First-principles data

Compound & Case & Method & Remark & Zn 2p3/2 BE (vs. E$_{vac}$ of the adsorbate-free surface, one-point calibration to experiment) [eV] \\
\hline
pristine (10$\bar{1}$0)-oriented slab of wurtzite-phase ZnO & surface Zn atom (bonded to 3 O, and to O of the adsorbate; level with the adsorbate-free surface's top heavy atom) beside intact adsorbed MoO2Cl2, coverage 0.75 × 10¹⁴ cm⁻² & PBEsol ΔSCF on r2SCAN+rVV10 geometries & its lab check passed, but had no case like this; partly dissociated, with a bond stretched by over 18%; its calibration, in a metal, may not carry over; at best metastable, as a reacted form is lower & 1026.25 \\